Computed values

compound	symmetry	theory	remark	me* [m_e]
SnTi3S8	P-4	GFN1-xTB (tight binding)	doubtful: it relaxed to a cell whose proportions differ from the given one's by over 8%	1.15
La2ScAlO6	Fm-3m	DFT-PBE	-	0.65